Computed values

Calculations on MnBe3N3 (space group Cmcm) with DFT-r2SCAN yield a calculated E_g (direct) of 0.23 eV.

Calculations on NpPaF9 (space group P422) with DFT-r2SCAN yield a formation energy of -3.96 eV atom⁻¹.